{"compound": "A-type lanthanum oxide", "system": "point defect Cr_La, Q = 0, S = 3/2, point group ~Cs", "method": "r2SCAN on HSE06 geometries", "total spin population on the Cr atoms [electrons]": 2.73, "total spin population on the La atoms [electrons]": 0.05, "total spin population on the O atoms [electrons]": 0.22}
{"compound": "the gas-phase protolysis WCl2F3 + HF → WClF4 + HCl", "method": "CCSD(T)//ωB97X-D3(BJ)", "remark": "the same calculation in ωB97M-V missed its lab check on activation energies; the saddle lies below the separated products; strong spin-orbit coupling is left out; its basis overbinds saddles with such heavy atoms, so the barrier is probably too low", "enthalpic barrier at 298 K from infinitely separated reactants along the doublet reaction path [kJ mol⁻¹]": -15.5}
{"compound": "Bi3SbTe6", "space_group": "R-3m", "system": "interstitial Pd, an ordered alloy, with the pure elements as reservoirs", "method": "rev-vdW-DF2 with HSE06 band edges", "remark": "a lower state may be missing; not checked against measurements", "E_form (EF at midgap) [eV]": 0.16, "favoured charge state with the Fermi energy at the middle of the band gap [e]": 0.00}
{"compound": "the reaction cyclo[C(CC)CCHCHCH]* → cyclo[C(CC)CCCHCH]* + H* on Al/Ru-terminated RuAl(110)", "method": "harmonic transition-state theory on r2SCAN+rVV10//rev-vdW-DF2", "remark": "the same calculation in rev-vdW-DF2 missed its lab check on barriers; the slab's lower magnetic state isn't used", "200 °C forward rate constant, log10(k/s⁻¹)": 5.3, "300 °C forward rate constant, log10(k/s⁻¹)": 6.7, "400 °C forward rate constant, log10(k/s⁻¹)": 7.7, "log10 of the reverse rate constant in s⁻¹ at 300 °C, per site at unit coverages": 4.7}
{"compound": "homogeneous gas-phase protolytic reaction between Al(CH₃)F₂ and HF producing AlF₃ and CH₄", "method": "CCSD(T)//ωB97X-D3(BJ)", "remark": "the same calculation in ωB97M-V missed its lab check on activation energies", "enthalpy barrier at 298 K with respect to the free reactants on the singlet potential energy surface [kJ mol⁻¹]": -19.0}
{"compound": "the reaction SiH3N(CH3)2* → SiH2N(CH3)2* + H* on Si-terminated Mo3Si(110) precovered with 3.7 PF3 per nm²", "system": "1.35 nm² cell", "method": "rev-vdW-DF2", "remark": "the layer rearranges into a higher form than its reference, and a lower one may exist", "Si–H distance in the transition state, breaking bond [Å]": 2.28, "modulus of the imaginary harmonic frequency of the transition structure on a rigid slab [cm-1]": 503, "net Bader charge on the adsorbate in the activated complex [e]": -0.48, "ZPE correction to the forward barrier [eV]": -0.07}
{"compound": "Si segregated to the Σ17 (530)[001] symmetrical tilt grain boundary in body-centered cubic W", "system": "1.14 at/nm² of solute", "method": "GGA-PBEsol", "remark": "the same calculation in r2SCAN missed its lab check", "minimum segregation energy over all sites, relative to the most stable bulk W site (negative if bound) [eV]": -1.03}
{"compound": "(001)-oriented polar orthorhombic HfO₂ (space group Pca2_1) between short-circuited oxygen-terminated RuO₂(100) electrodes", "system": "8 cation planes thick, rutile RuO2 strained to fit the film, abrupt single-domain model, polarization counted from cubic fluorite, polarized from bottom to top, with one O moved from the film's outermost layer into the electrode at the top interface, one per 79 Å², neutral cell", "method": "PBEsol on r2SCAN+rVV10 geometries", "remark": "the same calculation in r2SCAN+rVV10 missed its lab check; an electrode reconstructed; an energy is sensitive to spin", "energy change on moving that oxygen atom into the electrode [eV]": 5.32}
{"compound": "amorphous In-Zn oxide (In:Zn = 1:2)", "system": "O atom (bonded to 4 Zn; 2.82 Å from the defect) (the higher in coupling of 2 such) at interstitial H (charge -1; as H on metal; nearest metals Zn at 1.8 Å, In at 2.0 Å, Zn at 2.8 Å, Zn at 3.0 Å and In at 3.0 Å)", "method": "r²SCAN", "remark": "such values missed their lab check; a learned potential made the glass; usually not the lowest form at this charge", "oxygen-17 quadrupolar coupling C_Q [MHz]": 2.18, "electric field gradient asymmetry parameter": 0.18}
{"compound": "anosovite-type tantalum(V) nitride", "system": "point defect Ca_Ta, 4c site, 6 nitrogen neighbours, average distance 2.08 Å, chemical potentials fixed at the pure-element values", "method": "rev-vdW-DF2 with HSE06 band edges", "remark": "a lower state may be missing; not checked against measurements", "E_form (EF at midgap) [eV]": 2.98, "favoured charge state with the Fermi energy at the middle of the band gap [e]": -3}
{"compound": "clean Rh(111) surface", "system": "C atom (in CH3; bonded to 3 H, and to 3 Rh of the surface) of the adsorbed product of the step Pt(MeCp)Me3 → Pt(MeCp)Me2* + Me*, adsorbate coverage of 1.01 per nm²", "method": "r2SCAN+rVV10", "remark": "the product may have lower forms", "C–H bond length [Å]": 1.12, "min. C-Rh bond length (to surface) [Å]": 2.23, "largest C(adsorbate)–Rh(surface) bond distance [Å]": 2.27, "perpendicular height above the outermost heavy atom of the adsorbate-free substrate [Å]": 1.7}
{"compound": "AlN(101̄0) passivated with one NH₂ group per top-layer Al and one H atom per top-layer N", "system": "reaction N-H* + AlH3(NMe3) → N-AlH2(NMe3)* + H2 (first ligand exchange), slab area 0.93 nm² per cell", "method": "RPBE//r2SCAN+rVV10", "remark": "r2SCAN+rVV10 missed its lab check on barriers; a higher saddle may lie on the way; a lower path may exist", "forward barrier from the adsorbed state [eV]": 1.20, "transition state energy ETS referenced to the non-interacting reactants [eV]": 1.11}